| Crystal | Case | Method | Distance between the sulfur and bromine atoms [Å] |
|---|---|---|---|
| gaseous SBr⁻ | singlet, anion of: sulfur monobromide | ωB97X-D3(BJ) | 2.232 |